{"compound": "underdense amorphous InGaZnO₄ of density 4.75 g/cm³", "system": "Zn atom (with a share of the trapped electrons; neighbours O at 1.85 and 2.05 Å; nearest metal In at 2.53 Å; 2.18 Å from the defect) at an O vacancy (charge 0; the missing O was bonded to 1 In and 2 Zn; nearest metals In at 2.0 Å, Zn at 2.2 Å, Zn at 2.6 Å, Ga at 3.1 Å and Ga at 3.3 Å)", "method": "LAK on r²SCAN geometries", "remark": "such values missed their lab check; a learned potential made the glass; includes a lasting rearrangement of the glass; the sign means little, as η is near 1", "⁶⁷Zn NMR quadrupolar coupling parameter C_Q [MHz]": 46.4, "EFG asymmetry parameter η": 0.85}